GaAg₄Mg (space group P4/mmm, tetragonal); r²SCAN; mean atoms-in-molecules (AIM) charge on Mg 1.54 e; mean atoms-in-molecules (AIM) charge on Ag -0.44 e; mean atoms-in-molecules (AIM) charge on Ga 0.21 e
V₃SbO₉ (space group Cc, monoclinic); r²SCAN; bulk modulus K 11 GPa
GaCoSr₂N (space group P4/mmm, tetragonal); r²SCAN; unscreened plasma energy of the conduction electrons 2.71 eV; lowest bare plasma energy over all polarisations 2.28 eV; position of the lowest plasmon resonance 10.29 eV; solar absorptance at zero transmittance 49 %; daylight transmission at 10 nm thickness 40 %; spectral width of the indefinite-permittivity range 0.00 eV
HfZrNb4 (space group F-43m); r²SCAN; logarithmic volume derivative of the magnetic moment 7.77; bulk modulus 145 GPa
V2RuRh (space group Amm2); r²SCAN; V/N 13.5 Å³/atom
In₂La₂BaS₇ (space group Pbam, orthorhombic); r²SCAN; Pugh ratio (K/G) 1.85; longitudinal wave velocity 4.50 km s⁻¹; shear wave velocity 2.52 km s⁻¹; Debye velocity 2.80 km s⁻¹; Debye temperature T_D 286 K; amorphous limit of the lattice thermal conductivity 0.62 W m⁻¹ K⁻¹
PdCs₆Sb₂ (space group R3̄m, rhombohedral); r2SCAN+rVV10; V/N 44.2 Å³/atom
AlCu₅ (space group C2/m, monoclinic); r²SCAN; V/N 11.9 Å³/atom
La3Ir7Ge2 (space group R-3m); r²SCAN; unscreened plasma energy of the conduction electrons 2.51 eV; lowest bare plasma energy over all polarisations 2.36 eV; position of the lowest plasmon resonance 12.51 eV; LSPR quality factor −ε′/ε″ (λ = 633 nm) 0.11; solar absorptance at zero transmittance 38 %; daylight transmission at 10 nm thickness 17 %
Pu₂YCa₃N₆ (space group C2/m, monoclinic); r²SCAN; J_s 0.46 T; spin polarization P at the Fermi energy 100 %
Mg₃EuSiN₄ (space group I4₁/a, tetragonal); HSE06; theoretical smallest valence-to-conduction band separation at the same k-point 2.19 eV
Tl2BaFe3F12 (space group C2/m); r2SCAN+U; V/N 16.1 Å³/atom
CaMgNi2Ge2 (space group P-3m1); r²SCAN; mean Bader basin volume V_Bader of Ca 14.3 Å3; mean Bader basin volume V_Bader of Mg 5.2 Å3; mean Bader basin volume V_Bader of Ni 17.2 Å3; mean Bader basin volume V_Bader of Ge 24.0 Å3
RhCs₃I₆ (space group C2/m, monoclinic); r2SCAN+rVV10; theoretical band-gap energy 1.66 eV
YNb2Mn9 (space group C2/m); r²SCAN; E_form -0.01 eV per atom
Ti2PtCuGa2 (space group P-6m2); r²SCAN; logarithmic volume derivative of the magnetic moment 0.55; bulk modulus 149 GPa